At the r2SCAN level, Gd_Mg in MgO2Zn in #26 (an ordered alloy) shows a dNN(Gd–O) at q = +1 of 2.16 Å and a displacement of Gd from the lattice site in charge state +1 of 0.08 Å.